crystal & symmetry & system & method & distance from Pt to its nearest atom (at the core, charge 0) [Å] & Löwdin charge of Pt (at the core, charge 0) [e] & distance of its best site from the core's centre (charge 0) [Å] & excess Voronoi volume of its best site in the clean core (charge 0) [%] \\
\hline
cubic Si & Fd$\bar{3}$m & substitutional Pt on the Si site at the 30° Shockley partial dislocation, Burgers vector 1/6⟨112⟩, line along ⟨110⟩, glide plane (111), core structure: glide set, with its core atoms paired along the line, one defect per 15.4 Å of line & r2SCAN & 2.35 & 0.32 & 1.9 & 8.2 \\